formula; case; functional; remark; dissociation energy at 0 K [eV]
gas-phase dissociation Mo(NtBu)2(NH2)2⁻ → Mo(NtBu)(NH2)2⁻ + NtBu; -; ωB97M-V//ωB97X-D3(BJ); not checked against measurements; 4.39
gas-phase dissociation Ni(EtCp)(OH)⁻ → Ni(EtCp)⁻ + OH; -; ωB97M-V//ωB97X-D3(BJ); "not checked against measurements; the double hybrid and the other functionals disagree; a ground state's spin is unsure"; 4.49
the gas-phase dissociation GeF4(NCMe)⁺ (in loosely held pieces) → GeF3(NCMe)⁺ + F; NCMe: acetonitrile; ωB97M-V//ωB97X-D3(BJ); not checked against measurements; 0.15
gas-phase dissociation Si(OH)2(OEt)2⁺ → Si(OH)(OEt)2⁺ + OH; -; ωB97M-V//ωB97X-D3(BJ); not checked against measurements; 2.37